| crystal | case | method | calculated smallest direct gap [eV] |
|---|---|---|---|
| lead diiodide | two-dimensional crystal, two monolayers in the same orientation, iodine above iodine | HSEsol | 3.305 |
| InScSTe2 | sheet | PBE+D3(BJ) | 1.153 |
| indium(II) telluride | two-dimensional crystal, two monolayers stacked with a 180° twist, tellurium above tellurium | DFT-HSE06 | 1.887 |
| MoSeTe | two-dimensional crystal | LDA (VWN) | 1.387 |